Calculated properties

substitutional N on an O site near the amorphous Al₂O₃/amorphous InGaZn₄O₇ interface, 2.2 Å into the amorphous InGaZn4O7 from interface 1 by HISS (remark: one site in one model; the same calculation in HSE06 missed its lab check) -> trap energy E_T − E_V for the 0/-1 transition, with respect to the a-InGaZn₄O₇ valence band 2.32 eV
gas-phase ion-pair formation e⁻ + Zr(NH2)(NMe2) → Zr(NH2)⁻ + NMe2⁺ (rearranged) + e⁻ by ωB97M-V//ωB97X-D3(BJ) (remark: not checked against measurements; a ground state's spin is unsure; spin-contaminated) -> thermochemical threshold at 0 K 9.04 eV
single Na adatom on free-standing pristine monolayer 1H-WSe₂ under 4% biaxial tensile strain, where it lands by r2SCAN+rVV10 (remark: this method missed its lab check) -> distance from the sheet's mid-plane 3.65 Å
ZrSSe/ZrSe₂ van der Waals bilayer midway between AbC AcB and AbC BaC stacking, upper ZrSSe layer with S facing ZrSe₂, Se facing vacuum and Zr in between, sites lettered from the bottom, anions in capitals, strained to a common lattice by r2SCAN+rVV10 (remark: not checked against measurements) -> total energy relative to the AbC AcB stacking 12.41 meV per unit cell, van der Waals gap (distance between facing atomic planes) 3.200 Å, electrostatic potential difference (vacuum above minus vacuum below) -77.5 mV
gas-phase reaction SbCl₃(pyridine) + e⁻ → SbCl₂(pyridine)⁺ + Cl⁻ + e⁻, py: pyridine by ωB97M-V//ωB97X-D3(BJ) (remark: not checked against measurements) -> thermochemical threshold at 0 K 5.82 eV
surface reaction MoOCl_ad → MoO_ad + Cl_ad on Si-terminated Mo₃Si(110) in the presence of 11.8 coadsorbed O per nm², 1.35 nm² cell by harmonic transition-state theory on r2SCAN+rVV10//rev-vdW-DF2 (remark: the same calculation in rev-vdW-DF2 missed its lab check on clean surfaces' barriers; the surface itself rearranges; the layer rearranges into a higher form than its reference, and a lower one may exist; the layer has a lower arrangement that the search missed; the barrier may be too high, as the path starts above the reactants' lowest state) -> log10 of the forward rate constant in s⁻¹ at 200 °C -6.3, log10 of the forward rate constant in s⁻¹ at 300 °C -3.1, log10 of the forward rate constant in s⁻¹ at 400 °C -0.8
pristine TiN(100), Cl atom (bonded to Al, and to Ti of the surface; one of 2 alike) of intact adsorbed AlMeCl2, coverage 0.86 per nm² by r2SCAN on r2SCAN+rVV10 geometries -> net Bader charge of the chlorine atom in the ground state -0.81 e, Bader charge of Cl with the core hole (hole charge included) -0.09 e, ΔN_Bader of the adsorbate (core-hole state minus ground state, overestimates charge transfer) 0.32
silanol-bearing α-cristobalite SiO₂(101) (4.9 single SiOH/nm²), one impact of a neutral 50 eV Ar atom, incident along the normal, on a line that passes 0.60 Å from H 0.1 Å above the top and 1.31 Å from O 0.3 Å below the top, slab at 0 K, depths below the host's highest atom, negative above it by r2SCAN molecular dynamics (remark: the total energy wasn't well conserved; one trajectory, not a mean) -> kinetic energy of the projectile at t = 28.9 fs 27.85 eV, kinetic energy of the projectile at t = 34.8 fs 24.53 eV, kinetic energy of the projectile at t = 53.6 fs 19.29 eV, kinetic energy of the projectile at t = 74.9 fs 5.38 eV, kinetic energy of the projectile at t = 167.1 fs 1.31 eV, kinetic energy of the projectile at t = 272 fs 0.09 eV
clean RuAl(110), ordered monolayer of the thiol C6HF5S (R-SH → RS* + ½ H2, R = pentafluorophenyl), 3.19 molecules per nm², 2 per cell by optB88-vdW on rev-vdW-DF2 geometries (remark: not checked against measurements; r2SCAN+rVV10's magnetism here may be an artefact; noisy by about 0.05 eV) -> bare-substrate work function 4.92 eV
cubic NaCl (space group Fm3̄m, No. 225), in tension along [100], other stresses relaxed by r2SCAN -> transverse strain ε_[010] under an applied tensile strain of 9.4% -1.2 %, transverse strain ε_[010] under an applied tensile strain of 10% -1.3 %
Ga dangling bond (backed by two As and one O) with Si in place of the Ga near the interface of Al2O3 on Ga-terminated GaAs(001), 0.7 Å into the GaAs from interface 1, the upper cation-terminated (001) face of GaAs against Al2O3 by HSE06 (remark: one site in one model) -> spin-only total magnetic moment of the supercell, charge state 0 0.00 Bohr magnetons, shortest bond distance from the Si atom, to a neighbouring O, charge state 0 1.765 Å, IAO atomic charge of Si for the defect in charge state 0 0.42 e
diamond (111) slab with every top-layer C capped by a single H, band of the antisymmetric deformation of CH3 bonded to N (mixed with the umbrella of CH3 bonded to N; 12 modes per cell) at the reacting site after the step C-H* + Hf(NMe2)4 → C-Hf(NMe2)3* + HNMe2, 0.9 nm² cell by rev-vdW-DF2 (remark: the product may have lower forms) -> harmonic vibrational frequency (intensity-weighted average) 1430 cm-1
orthorhombic Ta₃N₅, Se atom occupying a N lattice site, on the 8f site with 3 Ta neighbours at a mean 2.01 Å, with the pure elements as reservoirs by HSE06 (remark: an unsure finite-size correction; not checked against measurements) -> E_f(q = +5, E_F = E_VBM) -3.05 eV
Ge(111), with one H on each top Ge atom, etch step (*Ge)3Ge(NH2) + HCl(g) → (*Ge)2GeCl(NH2) + *GeH (HCl breaking the Ge-Ge back bond), 1.25 nm² cell by RPBE//r2SCAN+rVV10 (remark: not checked against measurements) -> reaction energy from the separated reactants to the product 0.89 eV
hydroxylated m-ZrO₂(001) slab with 7.5 bridge-bonded OH per nm² of surface, C atom (in C9H17N2Zr; bonded to 3 H and N; C-N 1.45 Å; one of 2 alike) of the adsorbed product of the step O-H* + ZrCp(NMe2)3 → O-Zr(C5H5)(NMe2)2* + HNMe2, coverage 0.93 per nm² by r2SCAN ΔSCF on r2SCAN+rVV10 geometries (remark: not checked against measurements; the product may have lower forms) -> ΔBE(C 1s) relative to C bound to 3 H and N in CpZr(NMe2)3 vapor -1.03 eV, initial-state part of the C 1s shift (relative to C bonded to 3 H and N in gaseous ZrCp(NMe2)3) 0.22 eV, ΔE_FS(C 1s) relative to C bonded to 3 H and N in gaseous CpZr(NMe2)3 -1.25 eV
fluorinated anatase TiO₂(001) with 4.7 terminal F per nm², after replacement of 4.7 O per nm² by 2 F each, reaction O(surface) + 2 HF(g) → 2 F(surface) + H2O(g), 1.28 nm² cell by rev-vdW-DF2//r2SCAN+rVV10 (remark: not checked against measurements; a rebuilt layer, which a real surface needn't reach) -> integral reaction energy at this coverage, averaged from zero coverage -1.25 eV, average reaction energy from 3.1 per nm² to this coverage -1.25 eV
cubic Y2O3 (space group Ia-3), Fe on Y's site, charge -2, spin 3/2, on the Y site with 6 O at a mean 2.28 Å, about C1 symmetry, nucleus: Fe with 3 O at 1.96 to 2.14 Å, part of the defect and with the most spin by r2SCAN on HSE06 geometries -> ∫(ρ↑ − ρ↓) dV over the atom's Voronoi cell 3.135 electrons
amorphous mixed oxide of indium, gallium and zinc in the atomic proportions 1:4:1, O atom (bonded to 2 Ga and 1 Zn; to 2 Ga and 2 Zn without the defect; 2.71 Å from the defect) at interstitial H (charge -1; as a hydroxyl; nearest metals Ga at 2.5 Å, Ga at 2.5 Å, Ga at 2.7 Å, Ga at 2.9 Å and Zn at 2.9 Å) by r2SCAN (remark: not checked against measurements; a learned potential made the glass; metals trap two of the electrons, and in HSE06 such forms are almost never as stable as charge +1; includes a lasting rearrangement of the glass; without the cell's charged background, about 0.2 eV higher per unit of positive charge; with the core hole its sign may differ) -> initial-state chemical shift of the O 1s binding energy from its mean in the defect-free film -0.10 eV, initial-state ΔBE(O 1s) vs. the same atom without the defect -0.63 eV
neutral aqueous hydrolysis of SiF₃–OSiF₃ (a cluster mimicking SiO₂) at the Si–O bond, 3 further explicit waters, in pure water, associative path by PBE0-D3(BJ)/SMD//B3LYP-D4 (remark: this method missed its lab check) -> free energy of the product complex with respect to the isolated reactants at 25 °C -4.1 kJ/mol
cubic Al (space group Fm3̄m, No. 225), P interstitial migration by r2SCAN+rVV10 + harmonic transition-state theory on rescaled r2SCAN geometries and vibrations (remark: not checked against measurements; the barrier differs much at the rougher settings that chose the path; most of the impurity would be trapped at vacancies, so a measured diffusivity would be lower) -> common logarithm of the diffusion constant in m² s⁻¹ at 100 °C -10.8, common logarithm of the diffusion constant in m² s⁻¹ at 400 °C -9.5, common logarithm of the diffusion constant in m² s⁻¹ at 800 °C -8.8, effective activation energy of diffusivity, −k_B d(ln D)/d(1/T), at 400 °C 0.23 eV, log₁₀ of the diffusivity prefactor in m²/s at 400 °C -7.7
InP, P-Be pair (P_{In}–Be_{In}), charge +1, Cs symmetry, local vibrational mode: the 12th highest of 14 found about its light atoms, in a phonon gap by r2SCAN (remark: further local modes may be missing; the cell may be too small) -> mode kinetic energy fraction on the defect Be 0.44, kinetic energy distribution (KED) fraction for one phosphorus atom 2.29 Å from the defect's beryllium 0.17, kinetic energy distribution (KED) fraction for one indium atom in the vicinity of the defect 0.08, fraction of the mode's kinetic energy on one P atom 2.28 Å from the defect P atom 0.03, fraction of the mode's kinetic energy on one P atom 2.29 Å from the defect P atom 0.02, fraction of the mode's kinetic energy on a P atom 2.22 Å from the defect's Be atom (larger fraction of 2 such atoms) 0.02
H₂ adsorbate on the clean (111) surface of nickel, coverage 1.20 per nm², intact by vdW-DF2 (remark: partly dissociated, with a bond stretched by over 18%; at best metastable, as a reacted form is lower in r2SCAN+rVV10) -> shortest bond length between an H atom of the adsorbate and an Ni atom of the surface 1.76 Å
a-GaZnO (Ga:Zn = 1:2), Zn atom (neighbours O at 1.92, 1.92 and 2.05 Å; H at 1.63 Å; nearest metal Zn at 2.60 Å; 1.63 Å from the defect) at an O vacancy with one H 3.9 Å away (charge -1; as H on metal; the missing O was bonded to 4 Zn; the metals nearest to the vacant site are Zn at 1.6 Å, Zn at 1.8 Å, Zn at 1.9 Å, Zn at 2.1 Å and Zn at 2.9 Å) by r2SCAN (remark: not checked against measurements; a learned potential made the glass; it may ionize in a larger cell; metals trap two of the electrons, and in HSE06 such forms are almost never as stable as charge +1; without the cell's charged background, about 0.2 eV higher per unit of positive charge; with the core hole its sign may differ) -> initial-state chemical shift of the Zn 1s binding energy from its mean in the defect-free film 0.33 eV, initial-state ΔBE(Zn 1s) vs. the same atom without the defect 0.12 eV
oxygen vacancy (V_O) in the vicinity of the β-Ga₂O₃(2̄01)/amorphous SiO₂ interface, 1.7 Å into the β-Ga2O3 from interface 1, at a site bonded to 3 Ga by HISS (remark: one site in one model; a nearby site is lower; a lower state of another sort isn't counted; not converged with the cell's size; the same calculation in HSE06 missed its lab check) -> (+2/0) charge transition level above the VBM of β-Ga₂O₃ 3.72 eV
GaAs, Co interstitial, charge +1, spin 1, about Td symmetry, nucleus: Ga with 4 As at 2.45 to 2.47 Å, 4.71 Å from the atom with the most spin, mean of 12 alike by r2SCAN on HSE06 geometries -> ∫(ρ↑ − ρ↓) dV over the atom's Voronoi cell 0.006 electrons
gas-phase oxidative addition Pt(CH3)2(cod) + CH3CH2I → Pt(C2H5)(CH3)2(cod)I, cod: 1,5-cyclooctadiene by transition-state theory with Eckart tunneling on PBE0-D3(BJ)//ωB97X-D3(BJ) (remark: the same calculation in ωB97M-V missed its lab check on rates; may be far slower at low pressure; backside and radical paths weren't searched) -> log10(k_∞/cm³ molecule⁻¹ s⁻¹) at 100 °C -36.4, log10(k_∞/cm³ molecule⁻¹ s⁻¹) at 200 °C -31.9, log10(k_∞/cm³ molecule⁻¹ s⁻¹) at 300 °C -29.0, log10(k_∞/cm³ molecule⁻¹ s⁻¹) at 400 °C -26.9
tetragonal Ti₂CN (space group I4₁/amd, No. 141), bound Cl–vacancy pair, with the vacancy on the N site, by r2SCAN+rVV10 on rescaled r2SCAN geometries (remark: not checked against measurements; the lowest interstitial has a host atom off its site, which may take a high barrier to reach; in the undisturbed crystal it would dissolve less, bind to vacancies much more strongly and perhaps move faster; the small cell strains the interstitial, raising its energy) -> log10 of the vacancy concentration per host atom required to trap 50% of the Cl at 100 °C -84.7, log10 of the vacancy concentration per host atom required to trap 50% of the Cl at 400 °C -46.7, log10 of the vacancy concentration per host atom required to trap 50% of the Cl at 800 °C -29.1
layered hexagonal (held flat) AlN with As on 2.08% of the anion sites, stress-free, Al48N47As cell by r2SCAN+rVV10 -> average volume per cation 19.82 Å^3, c/a ratio 1.267
Ir(CH₂CHCH₂)(CO)₃* + O* → Ir(CH₂CCH₂)(CO)₃* + OH* over Ir(211) at an O precoverage of 7.7 per nm², 1.82 nm² cell by harmonic transition-state theory on rev-vdW-DF2 (remark: this method missed its lab check on clean surfaces' barriers; an adsorbed state may be short-lived; it may split as it lands; the barrier may be too high, as the path starts above the reactants' lowest state; may be too fast, as any rise to the separated fragments isn't counted) -> lg(k_f/s⁻¹) at 200 °C, site-normalised, unit coverages -5.8, lg(k_f/s⁻¹) at 300 °C, site-normalised, unit coverages -2.6, lg(k_f/s⁻¹) at 400 °C, site-normalised, unit coverages -0.4
bare Si0.5Ge0.5(100), with buckled dimers (p(2×2)), O atom (in O3Ru; bonded to Ru, and to Si and Ge of the surface; one of 2 alike) of reacted RuO4 (split into ORu (on Ge and Si), 2 × O (on Ge and Si) and O (on Si)), coverage 0.82 per nm² by PBEsol ΔSCF on r2SCAN+rVV10 geometries (remark: its lab check passed, but had no case like this; one random arrangement of the alloy; other products may be lower) -> O 1s binding energy (referenced to the vacuum level of the adsorbate-free surface, calibrated to one measured line) 535.46 eV
3C-SiC (space group F4̄3m, No. 216), H-O pair (Hᵢ–O_{C}), 3C polytype, charge +1, C2v symmetry, local vibrational mode: the highest of 3 by r2SCAN -> mode kinetic energy fraction on the defect H 0.97, angle between ⟨110⟩ and the displacement of the defect H atom 0 °
gas-phase abstraction Si(CH3)3(N(CH3)2) + O → Si(CH3)3(N(CH2)(CH3)) + OH by ωB97M-V//ωB97X-D3(BJ) (remark: this method missed its lab check on activation energies) -> H(TS) − H(separated reactants) at 298 K on the triplet (S = 1) surface -8.3 kJ/mol